Computed values

compound	symmetry	case	functional	mean density of states in a window of roughly ±0.4 eV centred on E<sub>F</sub> [states/eV per atom]
orthorhombic ordered Ta<sub>0.5</sub>Nb<sub>0.5</sub>O<sub>2</sub>	Pmmm	at 6 GPa	DFT-PBEsol	0.417
trigonal NbSi<sub>5</sub>C<sub>6</sub>	P3m1	-	DFT (LDA)	0.173